V7Mo2 (C2/m), at 6 GPa by MS2 → density of states within about 0.2 eV of the Fermi level 1.342 states/eV per atom
PdV3N (No. 221) by DFT (r2SCAN) → density of states within about 0.2 eV of the Fermi level 0.912 states/eV per atom, shear modulus (Hill average) 98.56 GPa, Young's modulus (Hill average) 261.0 GPa, elastic constant C11 391.8 GPa, elastic constant C12 175.1 GPa, elastic constant C44 92.53 GPa
Au4NbMg3 (No. 123) by SCAN → density of states within about 0.2 eV of the Fermi level 0.361 states/eV per atom
GaRu3C (No. 221), fixed Co3GaC cell by r²SCAN+rVV10 → density of states within about 0.2 eV of the Fermi level 0.625 states/eV per atom
Hf2Ge (No. 140), +1.5% uniaxial strain parallel to [001] by HSE12s+SOC (remark: doubtful) → density of states within about 0.2 eV of the Fermi level 0.368 states/eV per atom
Fe7Rh (No. 225), fixed RhNi7 cell by DFT (LDA) → density of states within about 0.2 eV of the Fermi level 1.747 states/eV per atom, largest spin moment on one atom 0.001 μB
Hg3MnSe4 (No. 215), (111) plane strained biaxially by +1%, remaining dimensions unchanged by DFT-PBEsol → density of states within about 0.2 eV of the Fermi level 0.064 states/eV per atom, spin polarisation near the Fermi level 65.31 %, largest spin moment on one atom 4.161 μB, magnetocrystalline anisotropy (positive for an easy axis) 0.000 meV/atom, magnetocrystalline anisotropy per volume (positive for an easy axis) -0.001 MJ/m³, energy relative to the unstrained cell 1.851 meV/atom
PdCr2Te6 (No. 162), -0.5% uniaxial strain parallel to [11-20] by r²SCAN+rVV10 → density of states within about 0.2 eV of the Fermi level 0.374 states/eV per atom, spin polarisation near the Fermi level 21.07 %, largest spin moment on one atom 3.102 μB, energy relative to the unstrained cell 0.098 meV/atom, uniaxial stress, positive in tension -0.223 GPa
Ag6Si (No. 166) by hybrid DFT (HSE06) → density of states within about 0.2 eV of the Fermi level 0.232 states/eV per atom
Al4Ag5Mg (No. 123), fixed MgPd5Al4 cell by r²SCAN-L → density of states within about 0.2 eV of the Fermi level 0.229 states/eV per atom
NaFeP (P4/nmm), at 1.5 GPa by rSCAN → density of states within about 0.2 eV of the Fermi level 0.370 states/eV per atom
Ni3Ga (I4/mmm), +1.5% uniaxial strain along [110] by DFT (LDA) (remark: doubtful: the average over energy may be far from the value at the Fermi level itself, and can even change the other way) → density of states within about 0.2 eV of the Fermi level 1.206 states/eV per atom
Nb3HfC2P2 (No. 156), fixed TiNb3C2P2 cell by DFT (r2SCAN) → density of states within about 0.2 eV of the Fermi level 0.233 states/eV per atom
Al2Ga3PSb4 (No. 160), -3.6% uniaxial deformation along [11-20], cell otherwise fixed by DFT-PBEsol → density of states within about 0.2 eV of the Fermi level 0.026 states/eV per atom, energy relative to the unstrained cell 11.80 meV/atom, uniaxial stress, positive in tension -3.929 GPa
Cu2Rh5Mn (No. 139), (100) plane strained biaxially by +1.6%, remaining dimensions unchanged by DFT (r2SCAN) → density of states within about 0.2 eV of the Fermi level 1.133 states/eV per atom, spin polarisation near the Fermi level 39.62 %, largest spin moment on one atom 3.816 μB, energy relative to the unstrained cell 9.168 meV/atom, mean in-plane stress, positive in tension 6.673 GPa
Al2La4O (No. 139) by DFT (r2SCAN) → density of states within about 0.2 eV of the Fermi level 0.687 states/eV per atom, shear modulus (Hill average) 22.66 GPa, Young's modulus (Hill average) 59.67 GPa, elastic constant C11 111.5 GPa, elastic constant C12 36.40 GPa, elastic constant C13 35.39 GPa
Cr3N2 (No. 167) by hybrid DFT (HSE06) → density of states within about 0.2 eV of the Fermi level 0.531 states/eV per atom
Zr4Co4AlGa (C2/m) by vdW-DF-cx → density of states within about 0.2 eV of the Fermi level 0.983 states/eV per atom
Al2ZnB6 (No. 191), fixed MgAl2B6 cell by DFT (r2SCAN) → density of states within about 0.2 eV of the Fermi level 0.092 states/eV per atom
6R-TaSe2, +0.5% uniaxial strain parallel to [11-20] by rVV10 → density of states within about 0.2 eV of the Fermi level 0.667 states/eV per atom, energy relative to the unstrained cell 0.211 meV/atom, uniaxial stress, positive in tension 0.612 GPa
AlCrTiC (No. 164) by optB88-vdW → density of states within about 0.2 eV of the Fermi level 0.473 states/eV per atom
Al3Cu2 (No. 139) by DFT (r2SCAN) → density of states within about 0.2 eV of the Fermi level 0.321 states/eV per atom
Ta3W2C5 (No. 166) by DFT-PBEsol → density of states within about 0.2 eV of the Fermi level 0.384 states/eV per atom
Al4AgMgBa2 (No. 12) by DFT (r2SCAN) → density of states within about 0.2 eV of the Fermi level 0.592 states/eV per atom
Pt3ZrGe2Si2 (No. 6) by DFT-PBEsol → density of states within about 0.2 eV of the Fermi level 0.385 states/eV per atom
AlPd3Ag5 (No. 44), +1.2% biaxial strain parallel to (010) by OFR2 → density of states within about 0.2 eV of the Fermi level 0.300 states/eV per atom
CmSi2 (No. 141) by DFT (r2SCAN) → density of states within about 0.2 eV of the Fermi level 0.506 states/eV per atom, spin polarisation near the Fermi level -17.79 %, largest spin moment on one atom 6.699 μB
LaNi2Sb2 (I4/mmm) by HSE12 → density of states within about 0.2 eV of the Fermi level 0.262 states/eV per atom
NaYZn2Ga2 (P-3m1) by DFT-PBEsol → density of states within about 0.2 eV of the Fermi level 0.278 states/eV per atom
GaInY4N2 (No. 187) by BEEF-vdW → density of states within about 0.2 eV of the Fermi level 0.570 states/eV per atom
NiAgPt2Si4 (No. 6), +3% biaxial strain parallel to (001) by DFT-PBEsol → density of states within about 0.2 eV of the Fermi level 0.321 states/eV per atom, energy relative to the unstrained cell 15.31 meV/atom, mean in-plane stress, positive in tension 5.381 GPa
InCu6Ge (No. 123) by vdW-DF → density of states within about 0.2 eV of the Fermi level 0.285 states/eV per atom